First-principles data

Compound; System; Method; Remark; Result
N2H4 adsorbed on bare Ti(0001); coverage 0.84 per nm², intact; r²SCAN+rVV10; "the slab's magnetism is unchecked; the slab's magnetism is probably much exaggerated; at best metastable, as a reacted form is lower in r2SCAN+rVV10"; "adsorbate-induced work-function shift, Δφ -0.98 eV; adsorbate magnetic moment, Hirshfeld spin analysis, magnitude 0.32 μ_B"
Al(C2H5)* on Al3Ti(110) (Al-terminated) with 10.7 C per nm² pre-adsorbed; 1.4 nm² of surface per periodic cell; rev-vdW-DF2; "the surface itself rearranges; the layer has a lower arrangement that the search missed; may include a further rebuilding of the surface"; "ΔWF on adsorption 0.03 eV; largest harmonic frequency of the adsorbed species 2978 1/cm"